Compound; Space group; System; Functional; Remark; Result
Ag2InSn; -; (010) thin film, ca. 10 Å thick, in the ordered crystal's own setting, outermost In sites occupied by Sb; DFT (PBEsol); doubtful; density of electronic states g(E) within roughly 0.2 eV on either side of the Fermi level 0.344 states/eV per atom
TiTaNbC3; P3m1; -; r2SCAN meta-GGA; -; density of electronic states g(E) within roughly 0.2 eV on either side of the Fermi level 0.310 states/eV per atom
VMnP; P4/nmm; (100) surface, 8.7 Å film; DFT (PBE); doubtful; "density of electronic states g(E) within roughly 0.2 eV on either side of the Fermi level 0.859 states/eV per atom; near-EF spin polarization -3.77 %; largest atomic spin magnetic moment 2.983 μB"
FeSe; P4/nmm; two-dimensional crystal, layer count 2; DFT-LDA; doubtful; density of electronic states g(E) within roughly 0.2 eV on either side of the Fermi level 0.722 states/eV per atom
NiSi2; -; (111) thin film, thickness t ≈ 9 Å; DFT (PBEsol); -; density of electronic states g(E) within roughly 0.2 eV on either side of the Fermi level 0.319 states/eV per atom
ScNbSi4; F222; (110) surface, 6.4 Å film; DFT (PBE); -; density of electronic states g(E) within roughly 0.2 eV on either side of the Fermi level 0.668 states/eV per atom
PdAuAl4; R-3m; (11-20) slab, film 6.4 angstroms in thickness; DFT (PBE); -; density of electronic states g(E) within roughly 0.2 eV on either side of the Fermi level 0.482 states/eV per atom
Ca2AgGe; Amm2; (010) slab, film 7.7 angstroms in thickness; DFT (PBE); -; density of electronic states g(E) within roughly 0.2 eV on either side of the Fermi level 0.603 states/eV per atom
W3Re; R-3m; (0001) slab, film 5.4 angstroms in thickness; DFT (PBEsol); -; density of electronic states g(E) within roughly 0.2 eV on either side of the Fermi level 0.843 states/eV per atom
RuNiSi4; P4/mmm; (101) slab, film 12.7 angstroms in thickness; PW91; -; density of electronic states g(E) within roughly 0.2 eV on either side of the Fermi level 0.320 states/eV per atom
delafossite PtCoO2; -; (11-20) slab, film 8.6 angstroms in thickness; r²SCAN+rVV10; -; density of electronic states g(E) within roughly 0.2 eV on either side of the Fermi level 0.398 states/eV per atom
PtPdGeSi; Pmc21; (010) slab, film 6.1 angstroms in thickness; r²SCAN+SOC; -; density of electronic states g(E) within roughly 0.2 eV on either side of the Fermi level 0.418 states/eV per atom